{"formula": "amorphous ZrO2", "case": "reaction Zr-O + CH3OH → Zr-OCH3 + H-O of one molecule with one Zr-O bond, at one 2.18 Å bond picked for a low product, with the attacked Zr bonded to 6 O, and the leaving O to 4 Zr at angles of 100°, 103° and 106° to the bond, with the molecule beside it, before it reacts", "xc": "r²SCAN+rVV10", "remark": "a learned potential made the glass; other bonds change too", "distance of the departing oxygen atom from the attacked zirconium atom [Å]": 2.15, "r(Zr_attacked–O_molecule) [Å]": 2.42, "d(O_molecule–H_transferred) [Å]": 1.02, "O(leaving)–H(transferred) distance [Å]": 3.10}